Computed values

[AM05] orthorhombic Au1 Ca2 In4 Li1 (space group Amm2) (remark: doubtful: it includes the strain energy of another functional's geometry): heat of formation = -0.45 eV atom⁻¹
[PET-OMat-S (machine-learned potential)] monoclinic Ba1 Ca1 La1 Sr1 Te4 (space group P2/m): heat of formation = -1.67 eV atom⁻¹
[r2SCAN] orthorhombic Al3 Lu2 P3 S3 (space group Pmm2): heat of formation = -1.22 eV atom⁻¹
[rev-vdW-DF2] monoclinic Ga2 In1 Te3 (space group C2/m): heat of formation = -0.30 eV atom⁻¹
[HSE06] monoclinic Cu5 Fe3 (space group P2/m) (remark: doubtful: it includes the strain energy of another functional's geometry): heat of formation = 0.28 eV atom⁻¹
[r2SCAN] orthorhombic Mg5 Pt3 (space group Cmmm): heat of formation = -0.73 eV atom⁻¹
[r2SCAN] La6SbBi5 (space group C2/m): heat of formation = -1.36 eV atom⁻¹
[PBEsol] tetragonal Cu1 Er2 O4 (space group I4/mmm): heat of formation = -2.63 eV atom⁻¹
[PBEsol] tetragonal Pb1 S1 Sn1 Te1 (space group I-4m2): heat of formation = -0.35 eV atom⁻¹
[PBEsol] La4InSnGe4 (space group P4/m): heat of formation = -0.83 eV atom⁻¹
[HSE06] CuSbTe2 (space group Amm2) (remark: doubtful: it includes the strain energy of another functional's geometry): heat of formation = 0.02 eV atom⁻¹
[r²SCAN+rVV10] trigonal Re3 S2 Se2 Te2 (space group P3m1) (remark: doubtful: it includes the strain energy of another functional's geometry): heat of formation = -0.07 eV atom⁻¹
[HSE06] monoclinic Ag1 In1 Te3 Zn1 (space group Cm) (remark: doubtful: it includes the strain energy of another functional's geometry): heat of formation = -0.47 eV atom⁻¹
[LDA] orthorhombic Ag1 Ba1 Na1 Se2 (space group Cmme) (remark: doubtful: it includes the strain energy of another functional's geometry): heat of formation = -1.02 eV atom⁻¹
[PET-OMat-S (machine-learned potential)] tetragonal Fe8 Sn1 (space group I4/mmm): heat of formation = 0.13 eV atom⁻¹
[MS-B86bl] rhombohedral Cd1 Ge1 Mg3 O6 (space group R3m) (remark: doubtful: it includes the strain energy of another functional's geometry): heat of formation = -1.73 eV atom⁻¹
[MS2] Zr6AgAu (space group Pm-3) (remark: doubtful: it includes the strain energy of another functional's geometry): heat of formation = -0.21 eV atom⁻¹
[r2SCAN] rhombohedral Hg3 Te7 Zn4 (space group R3m), R3m order with 14% unlike pairs: heat of formation = -0.38 eV atom⁻¹
[SOGGA] tetragonal Cl1 La2 O4 Sm1 (space group P4/mmm): heat of formation = -3.18 eV atom⁻¹
[r²SCAN+D3(BJ)] trigonal S2 Te1 (space group P-3m1): heat of formation = 0.02 eV atom⁻¹
[r2SCAN] Pd4In3Sn2 (space group C2/m) (remark: doubtful: it includes the strain energy of another functional's geometry): heat of formation = -0.40 eV atom⁻¹
[PBEsol] SrVO2H (space group P4/mmm): heat of formation = -2.09 eV atom⁻¹
[PBEsol] trigonal Co5 Ir1 Ni4 (space group P3m1): heat of formation = 0.05 eV atom⁻¹
[r2SCAN] tetragonal Ag1 Eu1 F1 Se1 (space group P4/nmm) (remark: doubtful: it includes the strain energy of another functional's geometry): heat of formation = -2.21 eV atom⁻¹